Relaxed structures from a DFT study of these cases:
- an S vacancy with added F near the interface of h-BN on monolayer MoS2
- an S vacancy near the interface of h-BN on monolayer MoS2

They can include metastable forms and reference structures, such as a clean host or a free molecule. Learned potentials proposed many of the starting structures, and made any amorphous part.

A periodic cell (B126Mo26N126S51, charge -2, net moment 2 μB), relaxed in r2SCAN+rVV10:
329
Lattice="11.4384 0 0 0 19.8119 0 0 0 16.3476" pbc="T T T"
S 9.263 1.456 1.432
S 0.922 0.697 1.473
S 6.173 2.227 1.468
S 3.112 2.985 1.506
S 0.036 3.752 1.476
S 8.37 4.521 1.477
S 5.293 5.279 1.519
S 2.21 6.035 1.534
S 10.568 6.789 1.541
S 7.491 7.553 1.544
S 11.009 15.165 1.549
S 7.924 15.917 1.534
S 4.848 16.693 1.539
S 1.776 17.458 1.536
S 10.136 18.201 1.481
S 7.048 18.964 1.478
S 3.983 19.743 1.517
S 4.404 8.318 1.554
S 1.324 9.075 1.56
S 9.683 9.83 1.562
S 6.602 10.592 1.565
S 3.521 11.358 1.567
S 0.443 12.118 1.567
S 8.801 12.871 1.561
S 5.719 13.637 1.56
S 2.645 14.407 1.56
Mo 10.57 0.201 2.969
Mo 7.519 0.953 2.967
Mo 1.339 2.471 3.044
Mo 9.695 3.215 2.97
Mo 6.626 3.988 3.046
Mo 4.436 1.714 3.055
Mo 3.539 4.756 3.075
Mo 0.449 5.503 3.076
Mo 8.81 6.262 3.08
Mo 5.731 7.039 3.096
Mo 2.645 7.798 3.107
Mo 11.003 8.556 3.11
Mo 7.925 9.317 3.114
Mo 4.842 10.086 3.118
Mo 1.762 10.848 3.121
Mo 10.121 11.607 3.12
Mo 7.041 12.37 3.118
Mo 3.962 13.138 3.118
Mo 0.883 13.905 3.115
Mo 9.244 14.661 3.103
Mo 6.167 15.426 3.099
Mo 3.092 16.197 3.1
Mo 0.006 16.964 3.08
Mo 8.375 17.723 3.055
Mo 5.306 18.485 3.071
Mo 2.214 19.25 3.065
S 0.823 0.721 4.591
S 6.263 2.194 4.588
S 3.102 2.965 4.612
S 11.399 3.667 4.594
S 8.4 4.405 4.598
S 5.309 5.237 4.624
S 2.204 5.997 4.644
S 10.564 6.753 4.643
S 7.932 15.964 4.636
S 4.861 16.724 4.646
S 1.764 17.489 4.635
S 10.109 18.319 4.599
S 7.115 19.053 4.596
S 3.982 19.762 4.619
S 7.494 7.517 4.654
S 4.409 8.296 4.663
S 1.323 9.06 4.667
S 9.683 9.82 4.67
S 6.604 10.588 4.671
S 3.523 11.358 4.673
S 0.443 12.124 4.673
S 8.802 12.887 4.668
S 5.724 13.656 4.666
S 2.646 14.425 4.665
S 11 15.2 4.656
B 5.164 0.094 7.92
N 8.977 0.092 7.89
B 2.713 0.566 7.93
N 6.526 0.565 7.914
B 0.263 1.036 7.904
N 4.075 1.038 7.948
N 1.625 1.509 7.944
B 9.249 1.508 7.872
B 6.798 1.981 7.912
N 10.612 1.98 7.888
N 8.16 2.452 7.887
B 10.885 3.395 7.921
B 8.432 3.867 7.91
N 9.795 4.338 7.926
B 10.067 5.752 7.945
N 8.976 6.697 7.945
N 3.257 16.602 7.944
B 3.53 18.018 7.921
B 1.078 18.49 7.931
N 4.892 18.489 7.923
N 2.441 18.961 7.919
B 10.066 18.96 7.923
B 7.615 19.433 7.909
N 11.428 19.432 7.92
B 4.347 2.452 7.98
B 1.897 2.923 7.982
N 5.709 2.924 7.974
N 3.258 3.395 8.029
N 0.808 3.866 7.986
B 5.98 4.338 7.989
B 3.53 4.809 8.048
N 7.342 4.81 7.959
B 1.08 5.28 8.01
N 4.891 5.281 8.048
B 7.614 6.224 7.96
N 11.429 6.224 7.987
B 5.163 6.695 8.028
B 2.712 7.166 8.04
N 6.524 7.168 7.995
B 0.262 7.638 7.984
N 4.074 7.639 8.043
N 1.623 8.11 8.016
B 9.249 8.111 7.95
B 6.797 8.582 7.977
N 10.611 8.583 7.964
B 4.346 9.053 8.004
N 8.159 9.056 7.963
B 1.895 9.525 7.994
N 5.708 9.526 7.991
N 3.257 9.998 7.994
B 10.883 9.999 7.982
N 0.806 10.471 7.992
B 8.432 10.471 7.99
B 5.981 10.942 7.991
N 9.794 10.943 8.008
B 3.529 11.413 7.981
N 7.343 11.415 8.015
B 1.077 11.886 8.002
N 4.892 11.885 7.99
N 2.44 12.358 7.989
B 10.066 12.359 8.044
B 7.616 12.83 8.044
N 11.427 12.83 8.044
B 5.165 13.301 7.998
B 2.712 13.773 7.985
N 6.527 13.772 8.041
B 0.26 14.246 8.04
N 4.075 14.244 7.983
N 1.622 14.716 8.006
B 6.799 15.188 8.03
B 4.348 15.66 7.965
B 1.895 16.132 7.971
N 5.71 16.13 7.988
B 10.882 16.603 8.013
N 0.805 17.074 7.977
B 8.432 17.074 8.004
B 5.982 17.546 7.952
N 9.793 17.546 7.995
N 7.343 18.017 7.962
N 2.441 5.752 8.062
N 8.977 13.301 8.08
B 9.249 14.717 8.074
N 10.61 15.188 8.07
N 8.16 15.659 8.062
N 5.164 0.093 11.219
B 8.977 0.093 11.211
N 2.713 0.564 11.219
B 6.526 0.565 11.213
N 0.262 1.036 11.211
B 4.075 1.036 11.218
B 1.624 1.508 11.216
N 9.249 1.508 11.204
N 6.798 1.98 11.21
B 10.611 1.98 11.209
N 4.347 2.451 11.219
B 8.16 2.451 11.21
N 1.896 2.923 11.22
B 5.709 2.923 11.219
B 3.258 3.395 11.225
N 10.883 3.395 11.216
B 0.806 3.866 11.225
N 8.432 3.866 11.218
N 5.981 4.338 11.228
B 9.794 4.338 11.224
N 3.53 4.81 11.237
B 7.343 4.809 11.23
N 1.079 5.282 11.239
B 4.892 5.281 11.24
B 2.441 5.753 11.246
N 10.066 5.753 11.241
N 7.615 6.225 11.246
B 11.428 6.224 11.248
B 3.258 16.603 11.25
N 10.884 16.603 11.245
B 0.807 17.075 11.242
N 8.432 17.075 11.237
N 5.981 17.546 11.236
B 9.794 17.547 11.233
N 3.53 18.018 11.236
B 7.343 18.018 11.228
N 1.079 18.49 11.228
B 4.892 18.49 11.229
B 2.441 18.962 11.227
N 10.066 18.962 11.217
N 7.615 19.433 11.214
B 11.428 19.433 11.218
N 5.164 6.697 11.255
B 8.977 6.696 11.251
N 2.713 7.169 11.261
B 6.526 7.168 11.258
N 0.262 7.64 11.264
B 4.075 7.64 11.265
B 1.624 8.112 11.269
N 9.249 8.112 11.267
N 6.798 8.584 11.271
B 10.611 8.583 11.271
N 4.347 9.056 11.277
B 8.16 9.055 11.274
N 1.896 9.527 11.28
B 5.709 9.527 11.278
B 3.258 9.999 11.281
N 10.884 9.999 11.281
B 0.807 10.47 11.282
N 8.432 10.471 11.281
N 5.981 10.943 11.283
B 9.794 10.942 11.282
N 3.53 11.414 11.285
B 7.343 11.414 11.282
N 1.079 11.886 11.284
B 4.892 11.886 11.283
B 2.441 12.358 11.282
N 10.067 12.357 11.281
N 7.615 12.829 11.279
B 11.428 12.829 11.279
N 5.164 13.301 11.278
B 8.977 13.301 11.275
N 2.713 13.773 11.276
B 6.526 13.773 11.273
N 0.262 14.244 11.271
B 4.075 14.245 11.271
B 1.624 14.716 11.268
N 9.249 14.716 11.264
N 6.798 15.188 11.261
B 10.611 15.188 11.26
N 4.347 15.659 11.259
B 8.16 15.66 11.254
N 1.896 16.131 11.255
B 5.709 16.132 11.252
N 5.708 2.924 14.448
N 3.258 3.395 14.419
N 0.807 3.866 14.449
B 3.529 4.809 14.428
N 4.89 5.282 14.433
N 2.44 5.753 14.44
N 8.159 15.658 14.445
B 5.164 0.094 14.521
N 8.976 0.092 14.494
B 2.713 0.566 14.512
N 6.525 0.565 14.504
B 0.262 1.037 14.502
N 4.075 1.038 14.494
N 1.624 1.509 14.477
B 9.249 1.508 14.514
B 6.797 1.981 14.493
N 10.611 1.98 14.497
B 4.347 2.453 14.456
N 8.159 2.452 14.5
B 1.896 2.923 14.45
B 10.884 3.394 14.494
B 8.431 3.866 14.509
B 5.98 4.338 14.458
N 9.794 4.338 14.511
N 7.341 4.81 14.488
B 1.079 5.28 14.47
B 10.066 5.751 14.537
B 7.613 6.223 14.532
N 11.428 6.223 14.517
B 5.162 6.695 14.489
B 2.712 7.166 14.494
N 6.524 7.168 14.528
N 4.073 7.639 14.5
N 1.623 8.11 14.535
B 10.065 12.358 14.525
B 7.616 12.829 14.519
N 11.427 12.83 14.525
N 8.977 13.301 14.481
N 6.526 13.772 14.514
B 0.26 14.246 14.51
N 1.622 14.716 14.539
B 9.248 14.716 14.459
B 6.799 15.188 14.494
N 10.61 15.187 14.459
B 1.894 16.132 14.546
N 5.709 16.13 14.52
B 10.881 16.603 14.476
N 0.804 17.074 14.513
B 8.431 17.074 14.459
B 5.982 17.546 14.519
N 9.793 17.545 14.451
N 7.342 18.016 14.478
B 1.077 18.491 14.527
N 4.892 18.49 14.541
N 2.44 18.962 14.542
B 10.065 18.961 14.491
B 7.615 19.433 14.501
N 11.427 19.433 14.504
N 8.976 6.695 14.562
B 0.262 7.637 14.552
B 9.248 8.11 14.588
B 6.797 8.582 14.571
N 10.611 8.582 14.586
B 4.346 9.053 14.558
N 8.159 9.055 14.59
B 1.895 9.525 14.572
N 5.707 9.526 14.573
N 3.256 9.997 14.577
B 10.882 9.998 14.583
N 0.806 10.47 14.579
B 8.432 10.47 14.576
B 5.981 10.941 14.579
N 9.794 10.943 14.562
B 3.529 11.413 14.592
N 7.343 11.414 14.556
B 1.077 11.886 14.57
N 4.892 11.885 14.582
N 2.439 12.358 14.583
B 5.165 13.301 14.563
B 2.712 13.774 14.573
N 4.075 14.244 14.569
B 4.347 15.66 14.559
N 3.257 16.603 14.563
B 3.53 18.019 14.558

A periodic cell (B126Mo26N126S51), relaxed in r2SCAN+rVV10:
329
Lattice="11.4384 0 0 0 19.8119 0 0 0 16.3476" pbc="T T T"
S 3.144 2.945 1.548
S 5.377 5.212 1.543
S 2.273 5.984 1.52
S 10.634 6.752 1.511
S 7.565 7.506 1.51
S 4.485 8.281 1.507
S 1.401 9.051 1.499
S 9.758 9.815 1.496
S 6.681 10.58 1.497
S 3.602 11.348 1.495
S 0.52 12.115 1.494
S 8.878 12.884 1.499
S 5.802 13.65 1.5
S 2.721 14.411 1.496
S 11.074 15.189 1.504
S 8.005 15.967 1.526
S 4.929 16.712 1.509
S 1.833 17.467 1.51
S 4.031 19.743 1.524
S 0.877 0.707 1.558
S 6.313 2.181 1.566
S 0.021 3.655 1.56
S 8.458 4.392 1.559
S 10.17 18.304 1.552
S 7.176 19.039 1.556
Mo 1.84 10.84 3.047
Mo 10.198 11.603 3.048
Mo 4.039 13.132 3.049
Mo 0.959 13.9 3.049
Mo 4.486 1.687 3.093
Mo 1.371 2.445 3.117
Mo 6.702 3.952 3.118
Mo 3.598 4.729 3.087
Mo 0.506 5.488 3.078
Mo 8.885 6.243 3.074
Mo 5.806 7.016 3.071
Mo 2.718 7.781 3.06
Mo 11.077 8.546 3.054
Mo 8.001 9.305 3.053
Mo 4.92 10.073 3.051
Mo 7.119 12.366 3.051
Mo 9.32 14.665 3.061
Mo 6.239 15.429 3.063
Mo 3.161 16.189 3.057
Mo 0.076 16.963 3.07
Mo 8.445 17.739 3.107
Mo 5.363 18.481 3.078
Mo 2.264 19.23 3.079
Mo 10.597 0.216 3.151
Mo 7.611 0.951 3.153
Mo 9.745 3.159 3.153
S 3.16 2.956 4.65
S 5.362 5.249 4.642
S 2.271 6.013 4.628
S 10.637 6.777 4.62
S 7.567 7.533 4.619
S 4.48 8.3 4.613
S 1.399 9.064 4.607
S 9.759 9.822 4.605
S 6.68 10.583 4.604
S 3.599 11.35 4.602
S 0.521 12.113 4.601
S 8.879 12.872 4.606
S 5.796 13.636 4.607
S 2.72 14.402 4.604
S 11.084 15.167 4.613
S 7.998 15.925 4.628
S 4.915 16.692 4.62
S 1.841 17.445 4.621
S 4.03 19.724 4.636
S 0.943 0.661 4.673
S 9.317 1.44 4.721
S 6.244 2.176 4.678
S 0.056 3.732 4.672
S 8.463 4.482 4.672
S 10.216 18.226 4.666
S 7.108 18.992 4.67
N 8.957 6.699 7.937
B 9.229 8.114 7.92
B 6.777 8.586 7.934
N 10.591 8.586 7.923
N 8.14 9.058 7.912
B 1.876 9.529 7.942
N 5.688 9.53 7.933
N 3.237 10.001 7.933
B 10.863 10.002 7.929
N 0.786 10.474 7.929
B 8.412 10.474 7.936
B 5.962 10.945 7.937
N 9.774 10.946 7.944
B 3.51 11.417 7.923
B 1.058 11.889 7.939
N 4.872 11.889 7.933
N 2.42 12.361 7.924
B 2.693 13.776 7.936
N 4.055 14.247 7.942
N 3.237 16.606 7.933
B 3.51 18.021 7.942
N 2.42 18.965 7.948
B 5.144 0.096 7.978
N 8.956 0.095 8.003
B 2.693 0.569 7.984
N 6.506 0.568 7.99
B 0.242 1.04 8
N 4.055 1.04 7.996
N 1.604 1.512 8.012
B 9.229 1.511 7.997
B 6.777 1.983 8.004
N 10.591 1.983 8.005
B 4.327 2.456 8.036
N 8.139 2.455 7.996
B 1.877 2.927 8.048
N 5.688 2.927 8.032
B 10.864 3.398 8.014
N 0.787 3.869 8.048
B 8.412 3.87 7.991
B 5.96 4.342 8.03
N 9.774 4.341 7.99
N 7.322 4.813 7.995
B 1.06 5.284 8.039
B 10.047 5.756 7.972
B 7.594 6.228 7.964
N 11.409 6.227 7.992
B 5.143 6.699 8.01
B 2.693 7.17 8.017
N 6.504 7.171 7.964
B 0.242 7.642 7.963
N 4.054 7.642 8.002
N 1.604 8.114 7.976
B 4.326 9.057 7.953
N 7.324 11.418 7.955
B 10.046 12.361 7.984
B 7.596 12.832 7.997
N 11.407 12.833 7.976
B 5.145 13.304 7.956
N 8.957 13.304 8.025
N 6.507 13.775 8.001
B 0.241 14.248 7.99
N 1.603 14.719 7.956
B 9.229 14.719 8.044
B 6.779 15.19 8.018
N 10.59 15.191 8.033
B 4.328 15.662 7.952
B 1.875 16.134 7.952
N 5.689 16.133 7.987
B 10.862 16.605 8.016
N 0.785 17.077 7.973
B 8.412 17.076 8.038
B 5.961 17.548 7.985
N 9.773 17.548 8.032
N 7.323 18.02 8.014
B 1.058 18.492 7.967
N 4.872 18.492 7.955
B 10.045 18.963 8.007
B 7.595 19.435 8.001
N 11.407 19.436 7.986
N 3.238 3.398 8.07
B 3.51 4.813 8.07
N 4.871 5.285 8.054
N 2.421 5.756 8.062
N 8.14 15.661 8.055
N 2.693 7.172 11.248
N 0.241 7.644 11.245
B 4.054 7.644 11.245
B 1.603 8.116 11.241
N 9.229 8.116 11.243
N 6.778 8.587 11.239
B 10.591 8.587 11.239
N 4.327 9.059 11.235
B 8.14 9.059 11.237
N 1.876 9.531 11.231
B 5.688 9.531 11.233
B 3.237 10.002 11.23
N 10.863 10.002 11.23
B 0.786 10.474 11.229
N 8.412 10.474 11.23
N 5.961 10.946 11.229
B 9.774 10.946 11.229
N 3.51 11.418 11.227
B 7.322 11.418 11.229
N 1.059 11.889 11.227
B 4.871 11.889 11.228
B 2.42 12.361 11.228
N 10.046 12.361 11.23
N 7.595 12.833 11.232
B 11.408 12.833 11.231
N 5.143 13.304 11.232
B 8.957 13.304 11.235
N 2.693 13.776 11.233
B 6.505 13.776 11.236
N 0.242 14.248 11.238
B 4.054 14.248 11.237
B 1.603 14.72 11.24
N 9.229 14.72 11.244
N 6.777 15.191 11.246
B 10.591 15.191 11.247
N 4.327 15.663 11.247
N 5.144 0.096 11.283
B 8.957 0.096 11.291
N 2.693 0.568 11.283
B 6.506 0.568 11.289
N 0.241 1.04 11.291
B 4.054 1.04 11.284
B 1.603 1.512 11.286
N 9.229 1.512 11.298
N 6.778 1.983 11.292
B 10.591 1.983 11.293
N 4.327 2.455 11.284
B 8.139 2.455 11.293
N 1.875 2.927 11.283
B 5.689 2.927 11.284
B 3.237 3.398 11.279
N 10.863 3.398 11.287
B 0.786 3.87 11.28
N 8.412 3.87 11.286
N 5.961 4.342 11.276
B 9.773 4.342 11.28
N 3.51 4.814 11.269
B 7.322 4.814 11.275
N 1.058 5.285 11.267
B 4.871 5.285 11.266
B 2.42 5.757 11.261
N 10.046 5.757 11.266
N 7.595 6.229 11.261
B 11.408 6.229 11.259
N 5.144 6.701 11.254
B 8.956 6.7 11.257
B 6.505 7.172 11.251
B 8.14 15.663 11.252
N 1.876 16.135 11.251
B 5.688 16.135 11.253
B 3.237 16.606 11.255
N 10.863 16.607 11.26
B 0.786 17.078 11.262
N 8.412 17.078 11.267
N 5.961 17.55 11.267
B 9.774 17.55 11.271
N 3.51 18.021 11.267
B 7.323 18.021 11.274
N 1.059 18.493 11.274
B 4.872 18.493 11.273
B 2.42 18.965 11.275
N 10.046 18.965 11.285
N 7.595 19.437 11.288
B 11.408 19.437 11.284
N 8.956 13.305 14.437
B 9.228 14.72 14.44
B 4.326 2.456 14.53
B 1.876 2.927 14.523
N 5.688 2.928 14.547
N 3.237 3.399 14.488
N 0.787 3.87 14.523
B 5.959 4.343 14.529
B 3.509 4.814 14.467
B 1.059 5.285 14.493
N 4.87 5.285 14.479
N 2.42 5.756 14.453
N 11.408 6.228 14.519
B 5.142 6.7 14.494
B 2.692 7.171 14.471
N 6.504 7.172 14.533
B 0.242 7.643 14.52
N 4.053 7.643 14.479
N 1.603 8.114 14.495
B 6.777 8.587 14.542
N 10.591 8.587 14.548
B 4.326 9.058 14.511
B 1.875 9.53 14.516
N 5.687 9.531 14.529
N 3.237 10.002 14.521
B 10.862 10.003 14.529
N 0.786 10.474 14.524
B 8.412 10.475 14.523
B 5.961 10.946 14.518
N 9.773 10.947 14.51
B 3.509 11.417 14.528
N 7.323 11.418 14.499
B 1.057 11.89 14.513
N 4.872 11.889 14.519
N 2.42 12.361 14.527
B 10.045 12.362 14.472
B 7.595 12.833 14.463
N 11.407 12.834 14.479
B 5.145 13.304 14.504
B 2.692 13.776 14.525
N 6.506 13.776 14.465
B 0.24 14.249 14.479
N 4.055 14.247 14.524
N 1.602 14.72 14.515
B 6.778 15.191 14.472
N 10.589 15.192 14.454
B 4.327 15.662 14.536
N 8.139 15.663 14.45
B 1.874 16.134 14.542
N 5.689 16.134 14.515
B 10.861 16.606 14.503
N 0.784 17.078 14.543
B 8.411 17.077 14.504
B 5.961 17.548 14.548
N 9.772 17.549 14.523
N 7.322 18.02 14.547
B 5.143 0.097 14.582
N 8.956 0.096 14.614
B 2.693 0.569 14.574
N 6.505 0.568 14.596
B 0.242 1.04 14.595
N 4.054 1.041 14.563
N 1.604 1.512 14.566
B 9.229 1.511 14.624
B 6.777 1.984 14.591
N 10.591 1.983 14.615
N 8.139 2.455 14.618
B 10.864 3.399 14.577
B 8.411 3.871 14.594
N 9.774 4.342 14.583
N 7.321 4.814 14.564
B 10.046 5.757 14.559
B 7.593 6.229 14.558
N 8.956 6.7 14.572
B 9.229 8.116 14.562
N 8.139 9.06 14.558
N 3.237 16.605 14.567
B 3.509 18.021 14.583
B 1.058 18.492 14.577
N 4.872 18.492 14.583
N 2.42 18.965 14.592
B 10.045 18.963 14.579
B 7.594 19.436 14.59
N 11.407 19.436 14.591

A periodic cell (B126Mo26N126S51, charge +1, net moment 1 μB), relaxed in r2SCAN+rVV10:
329
Lattice="11.4384 0 0 0 19.8119 0 0 0 16.3476" pbc="T T T"
S 3.132 2.957 1.542
S 5.368 5.224 1.539
S 2.269 5.999 1.522
S 10.627 6.766 1.514
S 7.553 7.521 1.514
S 4.477 8.292 1.511
S 1.395 9.061 1.504
S 9.75 9.825 1.502
S 6.673 10.589 1.503
S 3.595 11.354 1.501
S 0.513 12.119 1.5
S 8.87 12.887 1.504
S 5.794 13.652 1.505
S 2.713 14.411 1.5
S 11.065 15.185 1.507
S 7.997 15.967 1.524
S 4.92 16.708 1.51
S 1.825 17.466 1.51
S 10.164 18.299 1.548
S 4.024 19.747 1.523
S 0.873 0.71 1.553
S 6.296 2.189 1.56
S 0.016 3.672 1.556
S 8.447 4.409 1.555
S 7.161 19.038 1.552
Mo 10.597 0.211 3.135
Mo 7.587 0.952 3.139
Mo 4.472 1.696 3.085
Mo 1.358 2.45 3.109
Mo 9.738 3.181 3.138
Mo 6.693 3.957 3.111
Mo 3.589 4.737 3.084
Mo 0.502 5.497 3.073
Mo 8.872 6.254 3.07
Mo 5.796 7.023 3.072
Mo 2.71 7.791 3.064
Mo 11.069 8.555 3.058
Mo 7.994 9.315 3.058
Mo 4.913 10.081 3.058
Mo 1.833 10.847 3.054
Mo 10.19 11.61 3.054
Mo 7.111 12.373 3.057
Mo 4.032 13.137 3.054
Mo 0.952 13.904 3.053
Mo 9.311 14.67 3.063
Mo 6.232 15.433 3.064
Mo 3.15 16.193 3.057
Mo 0.066 16.962 3.065
Mo 8.436 17.745 3.101
Mo 5.354 18.48 3.071
Mo 2.258 19.236 3.071
S 3.146 2.961 4.641
S 5.355 5.252 4.638
S 2.263 6.019 4.626
S 10.629 6.784 4.619
S 7.559 7.54 4.619
S 4.473 8.306 4.617
S 1.391 9.071 4.612
S 9.752 9.83 4.61
S 6.674 10.59 4.611
S 3.593 11.357 4.608
S 0.514 12.12 4.607
S 8.872 12.88 4.612
S 5.789 13.644 4.612
S 2.712 14.408 4.608
S 11.076 15.173 4.613
S 7.99 15.935 4.626
S 4.907 16.697 4.618
S 1.831 17.452 4.617
S 4.021 19.73 4.627
S 0.933 0.665 4.666
S 9.307 1.446 4.694
S 6.232 2.181 4.672
S 0.046 3.74 4.667
S 8.454 4.49 4.667
S 10.209 18.231 4.661
S 7.097 18.997 4.664
N 8.958 6.698 7.932
B 9.231 8.114 7.92
B 6.779 8.585 7.935
N 10.593 8.585 7.922
N 8.141 9.057 7.912
B 1.877 9.528 7.946
N 5.689 9.528 7.935
N 3.239 10 7.936
B 10.864 10.001 7.932
N 0.788 10.473 7.931
B 8.414 10.473 7.939
B 5.963 10.944 7.941
N 9.775 10.945 7.947
B 3.511 11.416 7.929
B 1.059 11.888 7.944
N 4.874 11.888 7.935
N 2.422 12.36 7.928
B 2.694 13.775 7.939
N 4.056 14.246 7.941
B 4.329 15.661 7.948
B 1.876 16.133 7.949
N 3.239 16.604 7.926
B 3.511 18.02 7.934
N 4.873 18.491 7.944
N 2.421 18.964 7.937
B 5.145 0.095 7.969
N 8.957 0.094 7.991
B 2.694 0.567 7.975
N 6.507 0.567 7.979
B 0.243 1.038 7.991
N 4.056 1.039 7.984
N 1.605 1.511 8.001
B 9.23 1.51 7.988
B 6.779 1.982 7.996
N 10.593 1.982 7.994
B 4.328 2.454 8.027
N 8.141 2.454 7.986
B 1.878 2.926 8.039
N 5.689 2.926 8.023
B 10.866 3.397 8.006
N 0.789 3.868 8.037
B 8.413 3.869 7.985
B 5.961 4.341 8.024
N 9.776 4.34 7.982
N 7.323 4.812 7.988
B 1.061 5.283 8.033
N 4.872 5.284 8.048
B 10.048 5.755 7.967
B 7.596 6.227 7.961
N 11.41 6.226 7.986
B 5.144 6.698 8.008
B 2.694 7.17 8.016
N 6.506 7.17 7.961
B 0.244 7.641 7.962
N 4.055 7.641 8
N 1.605 8.113 7.975
B 4.328 9.056 7.957
N 7.325 11.416 7.958
B 10.047 12.36 7.988
B 7.597 12.831 7.999
N 11.409 12.832 7.979
B 5.147 13.303 7.958
N 8.958 13.303 8.026
N 6.508 13.774 8
B 0.242 14.246 7.991
N 1.604 14.718 7.955
B 9.23 14.717 8.044
B 6.78 15.189 8.015
N 10.591 15.19 8.03
N 8.141 15.66 8.05
N 5.691 16.132 7.978
B 10.863 16.604 8.012
N 0.786 17.076 7.967
B 8.413 17.075 8.031
B 5.963 17.547 7.977
N 9.774 17.547 8.023
N 7.324 18.019 8.003
B 1.059 18.491 7.96
B 10.047 18.962 7.998
B 7.596 19.434 7.992
N 11.408 19.435 7.976
N 3.239 3.397 8.059
B 3.511 4.812 8.063
N 2.422 5.755 8.056
N 2.697 7.169 11.25
N 0.245 7.641 11.248
B 4.058 7.641 11.247
B 1.607 8.112 11.244
N 9.233 8.112 11.246
N 6.782 8.584 11.242
B 10.595 8.584 11.243
N 4.331 9.056 11.238
B 8.143 9.056 11.241
N 1.88 9.527 11.236
B 5.692 9.527 11.237
B 3.241 9.999 11.234
N 10.867 9.999 11.235
B 0.79 10.471 11.233
N 8.416 10.471 11.235
N 5.965 10.943 11.233
B 9.778 10.942 11.234
N 3.514 11.414 11.231
B 7.326 11.414 11.233
N 1.063 11.886 11.232
B 4.875 11.886 11.232
B 2.424 12.357 11.232
N 10.05 12.357 11.234
N 7.599 12.829 11.235
B 11.412 12.829 11.235
N 5.147 13.301 11.235
B 8.96 13.301 11.237
N 2.697 13.773 11.236
B 6.509 13.773 11.239
N 0.246 14.244 11.24
B 4.058 14.244 11.239
B 1.607 14.716 11.242
N 9.233 14.716 11.245
N 6.782 15.188 11.247
B 10.595 15.188 11.248
N 4.33 15.66 11.247
N 5.148 0.093 11.279
B 8.961 0.093 11.288
N 2.697 0.565 11.279
B 6.51 0.565 11.284
N 0.246 1.037 11.288
B 4.059 1.037 11.28
B 1.607 1.508 11.283
N 9.233 1.508 11.294
N 6.782 1.98 11.288
B 10.595 1.98 11.29
N 4.331 2.451 11.28
B 8.143 2.452 11.29
N 1.879 2.923 11.28
B 5.693 2.923 11.281
B 3.241 3.395 11.276
N 10.867 3.395 11.285
B 0.79 3.867 11.278
N 8.416 3.867 11.284
N 5.965 4.338 11.274
B 9.777 4.339 11.279
N 3.514 4.81 11.267
B 7.326 4.81 11.274
N 1.062 5.282 11.267
B 4.875 5.282 11.265
B 2.424 5.754 11.261
N 10.05 5.754 11.267
N 7.599 6.225 11.262
B 11.412 6.226 11.261
N 5.148 6.697 11.255
B 8.96 6.697 11.258
B 6.509 7.169 11.253
B 8.143 15.659 11.252
N 1.88 16.131 11.251
B 5.692 16.131 11.253
B 3.241 16.603 11.254
N 10.867 16.603 11.259
B 0.79 17.075 11.261
N 8.416 17.075 11.265
N 5.965 17.547 11.265
B 9.778 17.546 11.269
N 3.514 18.018 11.265
B 7.327 18.018 11.272
N 1.063 18.49 11.272
B 4.875 18.49 11.27
B 2.424 18.962 11.272
N 10.05 18.962 11.282
N 7.599 19.433 11.284
B 11.412 19.433 11.281
N 8.959 13.304 14.444
B 9.231 14.718 14.444
B 4.329 2.455 14.531
B 1.879 2.926 14.526
N 5.69 2.926 14.549
N 3.24 3.397 14.49
N 0.789 3.869 14.529
B 5.962 4.342 14.53
B 3.512 4.812 14.468
B 1.062 5.284 14.499
N 4.873 5.284 14.481
N 2.422 5.755 14.46
N 11.411 6.226 14.527
B 5.145 6.699 14.497
B 2.695 7.17 14.476
N 6.506 7.171 14.54
B 0.244 7.642 14.527
N 4.056 7.642 14.485
N 1.606 8.113 14.504
B 6.779 8.586 14.547
B 4.328 9.057 14.515
B 1.878 9.529 14.521
N 5.69 9.529 14.535
N 3.239 10.001 14.528
B 10.865 10.002 14.536
N 0.788 10.473 14.531
B 8.414 10.474 14.529
B 5.963 10.945 14.523
N 9.776 10.946 14.518
B 3.512 11.416 14.532
N 7.325 11.417 14.507
B 1.06 11.889 14.517
N 4.874 11.888 14.525
N 2.422 12.36 14.533
B 10.048 12.361 14.477
B 7.598 12.832 14.469
N 11.409 12.833 14.485
B 5.147 13.303 14.508
B 2.695 13.775 14.528
N 6.509 13.775 14.472
B 0.243 14.247 14.483
N 4.057 14.246 14.53
N 1.604 14.718 14.52
B 6.781 15.189 14.477
N 10.592 15.191 14.46
B 4.33 15.661 14.541
N 8.142 15.662 14.456
B 1.877 16.133 14.546
N 5.692 16.132 14.522
B 10.864 16.604 14.506
N 0.787 17.076 14.547
B 8.414 17.075 14.508
N 9.775 17.548 14.528
B 5.146 0.095 14.584
N 8.958 0.094 14.616
B 2.695 0.567 14.577
N 6.507 0.567 14.598
B 0.244 1.038 14.596
N 4.057 1.04 14.567
N 1.606 1.511 14.571
B 9.231 1.51 14.623
B 6.779 1.983 14.59
N 10.593 1.982 14.618
N 8.141 2.454 14.619
B 10.866 3.397 14.579
B 8.414 3.87 14.595
N 9.777 4.341 14.589
N 7.324 4.813 14.568
B 10.049 5.756 14.564
B 7.596 6.228 14.562
N 8.959 6.699 14.58
B 9.231 8.115 14.569
N 10.593 8.586 14.559
N 8.142 9.059 14.565
N 3.239 16.604 14.574
B 5.963 17.547 14.553
B 3.512 18.019 14.587
N 7.325 18.019 14.553
B 1.06 18.491 14.579
N 4.874 18.491 14.589
N 2.422 18.964 14.598
B 10.047 18.962 14.58
B 7.597 19.434 14.591
N 11.409 19.435 14.595
